DFT (r2SCAN) run on y-YDS, ε_biax = +2% in the (001) plane finished: E_strained − E_unstrained = 6.849 meV atom⁻¹, direction-averaged in-plane stress σip (positive for tension) = 4.420 GPa